Compound & Space group & Theory & Theoretical absorption onset energy minus bandgap [eV] & Direct absorption onset at α = 10 μm⁻¹ [eV] & α$_{direct}$ at λ = 589 nm [per μm] & Ideal solar cell efficiency η (thickness L = 0.5 μm, direct absorption) [%] \\
\hline
Tl3CrS3 & P21/m & r²SCAN+rVV10 shifted to the HSE06 gap & 0.88 & 2.11 & 9.8 & 11.0 \\